DFT results

r2SCAN gives Sr2CuPtO6 [No. 87] a volume of 12.1 A^3/atom.